With r2SCAN, we obtain for orthorhombic Sm2SiO4Te (Pbcm, orthorhombic) (600 K) a cubic force at classical thermal amplitudes (% of harmonic) of 20, a 4ph percentage of the scattering rate of heat-carrying modes of 14 and a percentage contribution of tunneling to thermal conductivity of 23.

Calculations on CdZn3S4 (P-43m) with r2SCAN yield a highest polar LO phonon frequency of 329 cm^-1.

With r²SCAN + spin-orbit coupling, we obtain for free holes in pyrite-type cadmium peroxide a thermopower at 900 K for a doping level of 1e+18 cm⁻³ of 804 μV K⁻¹, a thermopower at 900 K for a doping level of 1e+19 cm⁻³ of 606 μV K⁻¹, a thermopower at 900 K for a doping level of 1e+20 cm⁻³ of 409 μV K⁻¹ and a thermopower at 900 K for a doping level of 1e+21 cm⁻³ of 225 μV K⁻¹.

With r2SCAN, we obtain for LiCl (P63mc) a highest lattice vibrational frequency of 445 cm^-1, a highest LO phonon frequency at Γ of 445 cm^-1, an average phonon frequency ⟨ω⟩ of 232 cm^-1, a Debye temperature ΘD based on the mean phonon frequency ⟨ω⟩ of 444 K, a maximum phonon gap of 120 cm^-1 and a vibrational zero-point energy of 43.1 meV atom⁻¹. Measurements on LiCl (NaCl structure, Fm-3m) find a Debye temperature of 429 K (0 K, from elastic constants, low-temperature limit). Measurements on LiCl (NaCl type, Fm-3m) find a zone-centre LO phonon of 398 cm⁻¹ (infrared reflectivity oscillator fit).